DFT results

DFT-LDA predicts that an Al2AsSb(010) slab (space group R-3m) (film 9.5 angstroms in thickness) has a work function of 4.49 eV.

DFT (PBEsol) gives the (100) surface of TiPtNiZn (space group I-4m2) (5.7 Å film) a work function of 4.44 eV.

r2SCAN+D3(BJ) gives a two-dimensional crystal of ZrTi3Te8 (space group R-3m) (1 layer thick) a work function of 4.99 eV.

DFT (PBEsol) predicts that a Ta3Nb8(001) slab (space group C2/m) (film 6.2 angstroms in thickness) has a work function of 3.81 eV.

HSE06 hybrid DFT predicts that a TaCo5(100) slab (space group Cmmm) (film 7.1 angstroms in thickness) has a work function of 4.37 eV.

DFT (PBEsol) predicts that a (10-10) film of Zr6PdSe2 (about 13 Å thick (on the ordered crystal's own axes), with Ti for the outermost Zr) has a work function of 3.49 eV.

r2SCAN+SOC gives a Sc3Pt2Al(100) slab (space group Immm) (film 3.5 angstroms in thickness) a work function of 2.99 eV.

r2SCAN+D3(BJ) predicts that a La3Ir(100) slab (space group Pnma) (film 3.7 angstroms in thickness) has a work function of 2.50 eV.